Task: estimate the r2SCAN+rVV10 result for Sc-for-Al substitution at the (21-30) 180° domain wall of wurtzite-structure AlN (IDB* wall with kinks 2½ cells apart that move as it steps, under -2% biaxial strain transverse to the polar axis, one defect of charge 0 per 81 Å² of wall).
Answer: shortest bond length of Sc at its most favorable position at the domain wall 2.02 angstrom, net Bader charge of Sc at its preferred position at the wall 1.87 e, shortest bond length of Sc in the energetically favoured domain 2.01 angstrom and AIM charge of Sc (Bader partitioning) in the domain of lowest energy 1.87 e

Task: estimate the r2SCAN+rVV10 result for scandium replacing gallium paired with a vacancy of nitrogen at the 180-degree domain wall on (21-30) in wurtzite GaN (IDB* domain wall, kink-to-kink distance 2½ cells, step carried by the kinks already present, charge +1, two-site defect at (0.333, 0.667, 0) and (0.333, 0.667, -0.5) of the nonpolar parent unit cell, planar defect density of 1 per 87 Å² of wall).
Answer: shortest bond length of Sc at its most favorable position at the domain wall 2.03 angstrom, net Bader charge of Sc at its preferred position at the wall 1.88 e, shortest bond length of Sc in the energetically favoured domain 2.03 angstrom and AIM charge of Sc (Bader partitioning) in the domain of lowest energy 1.83 e

Task: estimate the r2SCAN+rVV10 result for Sc in place of Hf at the 180° domain wall on (010) in polar orthorhombic (Pca21) Hf0.5Zr0.5O2 (with the tetragonal pattern kept and the polar layers in register, cations ordered in planes that alternate along c, charge -1, defect at (0, 0, 0) of the non-polar parent's cell, one defect per 53 Å² of wall).
Answer: shortest bond length of Sc at its most favorable position at the domain wall 2.06 angstrom, net Bader charge of Sc at its preferred position at the wall 2.13 e, shortest bond length of Sc in the energetically favoured domain 2.06 angstrom and AIM charge of Sc (Bader partitioning) in the domain of lowest energy 2.13 e

Q: What does r2SCAN+rVV10 give for the Sc-for-Al and O-for-N co-substitution pair at the (21-30) 180° domain wall of wurtzite-structure AlN (IDB* domain wall, kink-to-kink distance 2½ cells, step carried by the kinks already present, charge +1, two-site defect at (0.333, 0.667, 0) and (-0.333, 0.333, 0) of the nonpolar parent unit cell, planar defect density of 1 per 123 Å² of wall)?
A: The shortest bond length of Sc at its most favorable position at the domain wall is 1.99 angstrom, the net Bader charge of Sc at its preferred position at the wall is 1.91 e, the shortest bond length of O at its most favorable position at the domain wall is 1.86 angstrom, the net Bader charge of O at its preferred position at the wall is -1.72 e, the shortest bond length of Sc in the energetically favoured domain is 2.01 angstrom and the AIM charge of Sc (Bader partitioning) in the domain of lowest energy is 1.90 e.